Computed values

We ran DFT (PBEsol) on tetragonal (P42/nmc) HfO2 with Y on 12.5% of the cation sites and compensating vacancies on 3.12% of the O sites, with the dopants clustered on neighbouring sites (σ = 0, Hf₂₈Y₄O₆₂ supercell) (remark: the same calculation in r2SCAN+rVV10 missed its lab check; the tetragonal cell is distorted, and is tetragonal only on average; the cell is held, and may deform if free; linear only in small fields; functionals disagree widely) and found that its mean static permittivity (at fixed strain) is 31.8, its lowest principal static permittivity (at fixed strain) is 21.1, its middle principal static permittivity (at fixed strain) is 33.2 and its highest principal static permittivity (at fixed strain) is 41.1.

We ran r²SCAN+rVV10 on monoclinic (P21/c) ZrO2 with S on 3.12% of the anion sites (σ = 0, Zr₃₂O₆₂S₂ supercell) and found that its mean static permittivity (at fixed strain) is 21.2, its lowest principal static permittivity (at fixed strain) is 17.3, its middle principal static permittivity (at fixed strain) is 22.1 and its highest principal static permittivity (at fixed strain) is 24.0.

When rutile TiO2 with 2 Al for Ti and 1 O vacancy in 16 formula units (lowest arrangement found, (110) film at +1% biaxial strain, space group Cm, the ideal rutile cell's axes a ≤ b, single domain at 0 K and fixed strain) is calculated with DFT-LDA (remark: the same calculation in r2SCAN+rVV10 missed its lab check; the rutile cell can't hold a distortion that may lower it; for one orientation of the dopants; the cell is polar, so this may be a frozen ferroelectric's response; undoped rutile TiO2 comes out much too soft), the mean static permittivity is 124, the static permittivity normal to the film is 65.0, the static permittivity along a is 85.5, the static permittivity along b is 85.5 and the static permittivity along c is 202.

When anatase-phase TiO₂ with 2 Er substituted for Ti and 1 O atom removed in a cell of 16 formula units (energetically most favorable arrangement found, stress-free cell (P1), referred to ideal anatase axes with a ≤ b, mechanically clamped single-domain response at 0 K) is calculated with r²SCAN+rVV10 with PBEsol's Born charges and ε∞ (remark: this method missed its lab check; the anatase cell is probably only metastable; functionals disagree on whether it's polar; the cell is polar, so this may be a frozen ferroelectric's response), the mean static permittivity is 43.1, the static permittivity along a is 47.5, the static permittivity along b is 57.6 and the static permittivity along c is 24.3.

When Al-doped tetragonal (P42/nmc) Hf₀.₅Zr₀.₅O₂ with Al on 6.25% of cation sites and compensating vacancies on 1.56% of O sites (polar-phase (111) in-plane lattice, ε_∥ = +3%, this phase in its lowest-energy epitaxial orientation, single quasirandom Hf₁₅Zr₁₅Al₂O₆₃ supercell) is calculated with r²SCAN+rVV10 (remark: this method missed its lab check; the tetragonal cell is distorted, and is tetragonal only on average), the mean static permittivity (at fixed strain) is 35.9, the static permittivity normal to the film (at fixed strain, with its fourfold axis at about 55° to the film's normal) is 28.4, the lowest principal static permittivity (at fixed strain) is 18.5, the middle principal static permittivity (at fixed strain) is 33.4 and the highest principal static permittivity (at fixed strain) is 55.8.

We ran r²SCAN+rVV10 on scandium-doped HfO₂, monoclinic P21/c polymorph, 6.25% cation-site substitution, 1.56% of O sites vacant as compensation (polar-phase (111) in-plane lattice, ε_∥ = +2%, this phase in its lowest-energy epitaxial orientation, single quasirandom Hf₃₀Sc₂O₆₃ supercell) (remark: not checked against measurements) and found that its mean static permittivity (at fixed strain) is 18.1, its static permittivity normal to the film (at fixed strain, with its long axis at about 55° to the film's normal, its twofold axis at about 55° to the film's normal and the normal within its obtuse angle) is 18.7, its mean optical permittivity is 4.68, its lowest principal static permittivity (at fixed strain) is 15.4, its middle principal static permittivity (at fixed strain) is 19.0 and its highest principal static permittivity (at fixed strain) is 19.9.

We ran HSE06 hybrid DFT on polar orthorhombic (Pca21) HfO2 with Y on 12.5% of the cation sites and F on 6.25% of the anion sites (stress-free, one quasi-random Hf28Y4O60F4 cell) and found that its mean static permittivity (at fixed strain) is 20.0, its static permittivity along the long axis a (at fixed strain) is 18.1, its static permittivity along b (at fixed strain) is 20.7 and its static permittivity along the polar axis c (at fixed strain) is 21.1.

When m-ZrO₂ (P21/c) with Ce on 6.25% of cation sites, arranged so the dopants fill neighbouring cation planes in turn, the planes normal to the polar phase's b axis (σ = 0, Zr₃₀Ce₂O₆₄ supercell) is calculated with DFT (PBEsol), the mean static permittivity (at fixed strain) is 21.5, the lowest principal static permittivity (at fixed strain) is 17.8, the middle principal static permittivity (at fixed strain) is 22.4 and the highest principal static permittivity (at fixed strain) is 24.4.

When a rutile TiO₂ supercell (16 formula units) containing 1 oxygen vacancy and 2 Al substituting for Ti (most stable of the configurations considered, (110) layer coherent with RuO₂, sp. gr. Cm, a ≤ b (ideal rutile axes), single domain at 0 K, cell shape and volume fixed) is calculated with DFT (PBEsol) (remark: the same calculation in r2SCAN+rVV10 missed its lab check; the rutile cell can't hold a distortion that may lower it; for one orientation of the dopants; the cell is polar, so this may be a frozen ferroelectric's response; undoped rutile TiO2 comes out much too soft), the mean static permittivity is 70.7, the static permittivity normal to the film is 62.8, the static permittivity along a is 65.2, the static permittivity along b is 65.2 and the static permittivity along c is 81.6.

When Ga,Sc-codoped t-ZrO₂ (P42/nmc) with 6.25% Ga and 6.25% Sc on the cation sublattice and 3.12% of O sites vacant for charge compensation (zero stress, one Zr₂₈Ga₂Sc₂O₆₂ special quasirandom structure (SQS)) is calculated with HSE06 hybrid DFT (remark: the same calculation in r2SCAN+rVV10 missed its lab check), the mean static permittivity (at fixed strain) is 30.3, the lowest principal static permittivity (at fixed strain) is 26.0, the middle principal static permittivity (at fixed strain) is 31.3 and the highest principal static permittivity (at fixed strain) is 33.7.

When monoclinic Hf₀.₅Zr₀.₅O₂ (P21/c) (polar-phase (111) in-plane lattice, ε_∥ = 0%, this phase in its lowest-energy epitaxial orientation, single quasirandom Hf₁₆Zr₁₆O₆₄ supercell) is calculated with r2SCAN meta-GGA (remark: not checked against measurements; the monoclinic phase is strongly distorted), the mean static permittivity (at fixed strain) is 26.0, the static permittivity normal to the film (at fixed strain, with its long axis at about 55° to the film's normal, its twofold axis at about 55° to the film's normal and the normal within its acute angle) is 22.0, the mean optical permittivity is 4.69, the lowest principal static permittivity (at fixed strain) is 16.3, the middle principal static permittivity (at fixed strain) is 24.3 and the highest principal static permittivity (at fixed strain) is 37.5.

We ran DFT (PBEsol) on tetragonal (P42/nmc) Hf0.5Zr0.5O2 with uncompensated vacancies on 1.56% of the O sites (clamped to the polar phase's (001) plane at -2% biaxial strain, in its own lowest orientation, one quasi-random Hf16Zr16O63 cell) (remark: the same calculation in r2SCAN+rVV10 missed its lab check; functionals disagree widely) and found that its mean static permittivity (at fixed strain) is 62.5, its static permittivity normal to the film (at fixed strain, with its fourfold axis along the film's normal) is 18.7, its lowest principal static permittivity (at fixed strain) is 18.7, its middle principal static permittivity (at fixed strain) is 70.7 and its highest principal static permittivity (at fixed strain) is 98.1.